Calculated properties

Crystal  Symmetry  Method  ΔH<sub>f</sub> [eV atom⁻¹]
Ti3Au4Al  I4/mmm  r2SCAN meta-GGA  -0.45